formula	space group	case	method	remark	result
Sr2Cu2ZnO2S2	I4/mmm, #139	(001) face, terminated by a half-occupied layer of Cu, with S beneath, from the bulk band edges	HSE06	-	ionization potential 4.8 eV
FeCo3Ga2	P-3m1, #164	(10-11) face, terminated by a half-occupied layer of Ga, with 3 Co beneath	r²SCAN	-	displacement of surface gallium atoms away from the middle of the slab -0.10 angstrom
ordered BaIrGe0.5Si0.5	P4mm, #99	-	r2SCAN+rVV10	-	calculated energy band gap of an isolated layer 0.00 eV
stannite CuZn2GaSe4	I-42m	Zn vacancy	r2SCAN with HSE06 band edges	further charges may be stable	(-2/-1) CTL above the VBM 0.40 eV; (-2/-1) CTL below the CBM 1.40 eV